crystal & space group & system & method & cell volume per atom [Å³/atom] \\
\hline
tetragonal ordered Ge$_{0.1}$Si$_{0.9}$ & No. 82 & - & MACE-MPA-0 (machine-learned potential) & 20.7 \\
SnWO5 & Pmn21 & -3% uniaxial strain along [100] & PET-OMat-S (machine-learned potential) & 14.4 \\